First-principles data

monoclinic Mn$_3$BeSe$_4$ (space group Cm) / HSE06 / volume: 23.5 A^3/atom
Cu2CdSnSeSTe2 (space group Cm) / PET-OMat-S (machine-learned potential) / compression modulus: 49 GPa